compound & symmetry & theory & result \\
\hline
lithium niobite (LiNbO$_{2}$) & - & r²SCAN+rVV10 with independent particles and HSE06's gap & independent-particle electronic dielectric constant 7.79; spread in the absorption edge across light polarizations 0.52 eV; theoretical maximum solar cell efficiency for a film 500 nm thick 14.1 %; optical absorption coefficient α at 589 nm 0.00 per μm \\
ordered Ga$_{0.75}$Al$_{0.25}$Se & P3m1 & r²SCAN with independent particles and rev-vdW-DF2's gap & independent-particle electronic dielectric constant 8.43; spread in the absorption edge across light polarizations 1.09 eV \\
Al$_{4}$Mo$_{3}$O$_{16}$Zn$_{4}$ & P6$_{3}$mc & r²SCAN with independent particles and HSE06's gap & independent-particle electronic dielectric constant 4.91; ν$_{d}$ 11.7; spread in the absorption edge across light polarizations 0.18 eV; theoretical maximum solar cell efficiency for a film 500 nm thick 4.4 %; optical absorption coefficient α at 589 nm 0.00 per μm \\
BrCsORb$_{2}$ & P4/mmm & r²SCAN+rVV10 with independent particles and r²SCAN+rVV10's gap & independent-particle electronic dielectric constant 3.10; spread in the absorption edge across light polarizations 1.48 eV \\